According to HSE06 ΔSCF on r²SCAN+rVV10 geometries, a Si atom (in H8NSi3; bonded to 2 H and N, and to 3 O of the surface) of reacted trisilylamine (split into H8NSi3 (on Al and O) and H (on Al)) on bare (0001) surface of α-Al2O3 (surface coverage 0.73 nm⁻²) (remark: its lab check passed, but had no case like this; other products may be lower) has a BE(Si 2p3/2) relative to E_vac of the surface prior to adsorption (single-line experimental calibration) of 106.29 eV.

At the HSE06-D3(BJ)//r²SCAN+rVV10 level, tetrakis(dimethylamido)titanium adsorbed on a full inhibitor layer of acetic acid (bound by AcOH + NH2* → C2H3O2* + NH3; 4.3 per nm²), less one molecule per cell, on amorphous Si3N4 with 4.3 NH2 and 4.3 NH per nm² (1.16 nm² cell) (remark: not checked against measurements; one patch of a glass that a learned potential made; the slab has a lower form) shows a molecular ΔE_ads (negative for binding) of -0.88 eV.